First-principles data

[DFT (PBEsol)] Al3In2As4P (No. 160): stiffness matrix element C13 = 37.04 GPa, stiffness matrix element C33 = 130.1 GPa, stiffness matrix element C44 = 30.11 GPa, νH = 0.281, Vickers hardness (empirical model) = 5.206 GPa, polycrystalline longitudinal sound velocity = 5.083 km/s
[DFT (PBEsol)] Cs3ClI2 (No. 164): stiffness matrix element C13 = 9.55 GPa, stiffness matrix element C33 = 14.96 GPa, stiffness matrix element C44 = 9.04 GPa, νH = 0.304, polycrystalline longitudinal sound velocity = 2.182 km/s, transverse sound velocity vt of the polycrystalline aggregate = 1.158 km/s
[DFT (PBEsol)] TlIn2Hf (No. 119): stiffness matrix element C13 = 52.36 GPa, stiffness matrix element C33 = 131.5 GPa, stiffness matrix element C44 = 41.02 GPa, νH = 0.285, polycrystalline longitudinal sound velocity = 3.451 km/s, transverse sound velocity vt of the polycrystalline aggregate = 1.892 km/s
[DFT (PBEsol)] BeKSb (No. 187): stiffness matrix element C13 = 6.02 GPa, stiffness matrix element C33 = 47.13 GPa, stiffness matrix element C44 = 13.41 GPa, νH = 0.209, polycrystalline longitudinal sound velocity = 4.331 km/s, transverse sound velocity vt of the polycrystalline aggregate = 2.626 km/s
[SG4] InCuSc2 (No. 123): stiffness matrix element C13 = 69.59 GPa, stiffness matrix element C33 = 112.6 GPa, stiffness matrix element C44 = 62.53 GPa, νH = 0.281, polycrystalline longitudinal sound velocity = 4.945 km/s, transverse sound velocity vt of the polycrystalline aggregate = 2.731 km/s
[DFT (PBEsol)] SnPbLa2O6 (No. 148): stiffness matrix element C13 = 43.28 GPa, stiffness matrix element C33 = 116.2 GPa, stiffness matrix element C44 = 33.97 GPa, νH = 0.308, polycrystalline longitudinal sound velocity = 4.503 km/s, transverse sound velocity vt of the polycrystalline aggregate = 2.372 km/s
[DFT (r2SCAN)] AlAgSiS4 (No. 82): stiffness matrix element C13 = 37.87 GPa, stiffness matrix element C33 = 61.89 GPa, stiffness matrix element C44 = 32.27 GPa, νH = 0.277, polycrystalline longitudinal sound velocity = 4.801 km/s, transverse sound velocity vt of the polycrystalline aggregate = 2.666 km/s
[DFT (PBEsol)] CdKRbO2 (No. 107): stiffness matrix element C13 = 23.70 GPa, stiffness matrix element C33 = 82.67 GPa, stiffness matrix element C44 = 9.08 GPa, νH = 0.309, polycrystalline longitudinal sound velocity = 3.432 km/s, transverse sound velocity vt of the polycrystalline aggregate = 1.803 km/s
[DFT (PBEsol)] PtTi2 (No. 139): stiffness matrix element C13 = 136.7 GPa, stiffness matrix element C33 = 237.3 GPa, stiffness matrix element C44 = 104.1 GPa, orientationally averaged unscreened plasma frequency = 5.016 eV, intraband plasma frequency ωp (E ∥ ab) = 5.383 eV, intraband plasma frequency ωp (E ∥ c) = 4.184 eV
[hybrid DFT (HSE06)] Al2AsSb (No. 115): stiffness matrix element C13 = 46.99 GPa, stiffness matrix element C33 = 100.2 GPa, stiffness matrix element C44 = 47.69 GPa, νH = 0.255, Vickers hardness (empirical model) = 5.722 GPa, polycrystalline longitudinal sound velocity = 5.366 km/s
[DFT (PBEsol)] Zn2CdTe3 (No. 157): stiffness matrix element C13 = 27.90 GPa, stiffness matrix element C33 = 89.33 GPa, stiffness matrix element C44 = 16.18 GPa, νH = 0.317, polycrystalline longitudinal sound velocity = 3.531 km/s, transverse sound velocity vt of the polycrystalline aggregate = 1.830 km/s
[DFT (PBEsol)] HgZn6S6Se (No. 160): stiffness matrix element C13 = 46.18 GPa, stiffness matrix element C33 = 136.2 GPa, stiffness matrix element C44 = 25.84 GPa, νH = 0.321, polycrystalline longitudinal sound velocity = 4.737 km/s, transverse sound velocity vt of the polycrystalline aggregate = 2.433 km/s
[DFT (PBEsol)] ZnCo4Hf3 (No. 166): stiffness matrix element C13 = 118.0 GPa, stiffness matrix element C33 = 282.7 GPa, stiffness matrix element C44 = 57.93 GPa, max. atomic spin moment ms = 0.664 μ_B, νH = 0.329, polycrystalline longitudinal sound velocity = 4.627 km/s
[DFT (PBEsol)] NiPtIrTa (No. 119): stiffness matrix element C13 = 230.9 GPa, stiffness matrix element C33 = 442.8 GPa, stiffness matrix element C44 = 156.8 GPa, orientationally averaged unscreened plasma frequency = 4.694 eV, intraband plasma frequency ωp (E ∥ ab) = 4.245 eV, intraband plasma frequency ωp (E ∥ c) = 5.484 eV
[hybrid DFT (HSE06)] La2PtAu (R-3m): stiffness matrix element C13 = 53.95 GPa, stiffness matrix element C33 = 83.35 GPa, stiffness matrix element C44 = 26.99 GPa, νH = 0.348, polycrystalline longitudinal sound velocity = 3.088 km/s, transverse sound velocity vt of the polycrystalline aggregate = 1.490 km/s
[DFT (PBEsol)] Be3Cd2Zn2Se7 (R3m): stiffness matrix element C13 = 40.42 GPa, stiffness matrix element C33 = 136.5 GPa, stiffness matrix element C44 = 24.79 GPa, νH = 0.306, polycrystalline longitudinal sound velocity = 4.421 km/s, transverse sound velocity vt of the polycrystalline aggregate = 2.337 km/s
[DFT (r2SCAN)] Ga3RuFe2 (No. 123) (remark: doubtful: it relaxed to a cell whose proportions differ from the given one's by over 8%): stiffness matrix element C13 = 108.3 GPa, stiffness matrix element C33 = 306.7 GPa, stiffness matrix element C44 = 13.08 GPa, max. atomic spin moment ms = 2.331 μ_B, νH = 0.397, polycrystalline longitudinal sound velocity = 4.753 km/s
[DFT (r2SCAN)] AlCdPS (No. 160): stiffness matrix element C13 = 46.77 GPa, stiffness matrix element C33 = 150.0 GPa, stiffness matrix element C44 = 27.91 GPa, νH = 0.309, polycrystalline longitudinal sound velocity = 5.656 km/s, transverse sound velocity vt of the polycrystalline aggregate = 2.974 km/s
[DFT (PBEsol)] Mg2CsKAs2 (No. 99): stiffness matrix element C13 = 12.43 GPa, stiffness matrix element C33 = 23.69 GPa, stiffness matrix element C44 = 9.57 GPa, νH = 0.220, polycrystalline longitudinal sound velocity = 3.425 km/s, transverse sound velocity vt of the polycrystalline aggregate = 2.051 km/s
[DFT (PBEsol)] ZrPdSi2 (R-3m): stiffness matrix element C13 = 109.7 GPa, stiffness matrix element C33 = 179.4 GPa, stiffness matrix element C44 = 75.78 GPa, orientationally averaged unscreened plasma frequency = 3.698 eV, intraband plasma frequency ωp (E ∥ ab) = 3.529 eV, intraband plasma frequency ωp (E ∥ c) = 4.014 eV
[DFT (PBEsol)] NiK2Sr2O2Se2 (No. 139): stiffness matrix element C13 = 39.24 GPa, stiffness matrix element C33 = 76.17 GPa, stiffness matrix element C44 = 26.87 GPa, νH = 0.335
[DFT (PBEsol)] TiHfGe2 (No. 166): stiffness matrix element C13 = 112.0 GPa, stiffness matrix element C33 = 133.5 GPa, stiffness matrix element C44 = 86.55 GPa, orientationally averaged unscreened plasma frequency = 2.419 eV, intraband plasma frequency ωp (E ∥ ab) = 2.247 eV, intraband plasma frequency ωp (E ∥ c) = 2.731 eV
[DFT (PBEsol)] Ba2AgN (R3m): stiffness matrix element C13 = 22.28 GPa, stiffness matrix element C33 = 68.16 GPa, stiffness matrix element C44 = 18.11 GPa, νH = 0.322, polycrystalline longitudinal sound velocity = 2.983 km/s, transverse sound velocity vt of the polycrystalline aggregate = 1.530 km/s
[DFT (r2SCAN)] TlCuGeS4 (No. 82): stiffness matrix element C13 = 34.51 GPa, stiffness matrix element C33 = 56.15 GPa, stiffness matrix element C44 = 30.13 GPa, νH = 0.286, polycrystalline longitudinal sound velocity = 3.678 km/s, transverse sound velocity vt of the polycrystalline aggregate = 2.012 km/s
[DFT (LDA)] CdPd2Pt (No. 123): stiffness matrix element C13 = 193.7 GPa, stiffness matrix element C33 = 240.2 GPa, stiffness matrix element C44 = 87.32 GPa, νH = 0.385, polycrystalline longitudinal sound velocity = 4.383 km/s, transverse sound velocity vt of the polycrystalline aggregate = 1.893 km/s
[DFT (PBEsol)] Cd3Mg3Se2Te4 (No. 156): stiffness matrix element C13 = 28.77 GPa, stiffness matrix element C33 = 63.09 GPa, stiffness matrix element C44 = 11.64 GPa, νH = 0.354, polycrystalline longitudinal sound velocity = 3.507 km/s, transverse sound velocity vt of the polycrystalline aggregate = 1.666 km/s
[DFT (PBEsol)] WAlScO6 (No. 149): stiffness matrix element C13 = 115.0 GPa, stiffness matrix element C33 = 231.9 GPa, stiffness matrix element C44 = 88.74 GPa, νH = 0.287, polycrystalline longitudinal sound velocity = 7.088 km/s, transverse sound velocity vt of the polycrystalline aggregate = 3.876 km/s
[DFT (PBEsol)] Ga3Fe4Ge (No. 123): stiffness matrix element C13 = 154.4 GPa, stiffness matrix element C33 = 285.2 GPa, stiffness matrix element C44 = 115.6 GPa, max. atomic spin moment ms = 0.727 μ_B, νH = 0.297, polycrystalline longitudinal sound velocity = 5.993 km/s
[DFT (PBEsol)] Pb2SrTe3 (No. 164): stiffness matrix element C13 = 32.94 GPa, stiffness matrix element C33 = 60.72 GPa, stiffness matrix element C44 = 38.36 GPa, νH = 0.262, polycrystalline longitudinal sound velocity = 3.204 km/s, transverse sound velocity vt of the polycrystalline aggregate = 1.820 km/s
[DFT (PBEsol)] SrZrAu2 (P4/mmm): stiffness matrix element C13 = 57.37 GPa, stiffness matrix element C33 = 139.9 GPa, stiffness matrix element C44 = 27.96 GPa, νH = 0.353, polycrystalline longitudinal sound velocity = 3.313 km/s, transverse sound velocity vt of the polycrystalline aggregate = 1.580 km/s
[DFT (PBEsol)] AlZnPS (No. 160): stiffness matrix element C13 = 45.94 GPa, stiffness matrix element C33 = 156.3 GPa, stiffness matrix element C44 = 35.75 GPa, νH = 0.287, polycrystalline longitudinal sound velocity = 6.455 km/s, transverse sound velocity vt of the polycrystalline aggregate = 3.528 km/s
[DFT (PBEsol)] ZnHgMg2Se4 (No. 160): stiffness matrix element C13 = 35.80 GPa, stiffness matrix element C33 = 84.75 GPa, stiffness matrix element C44 = 13.52 GPa, νH = 0.358, polycrystalline longitudinal sound velocity = 3.796 km/s, transverse sound velocity vt of the polycrystalline aggregate = 1.787 km/s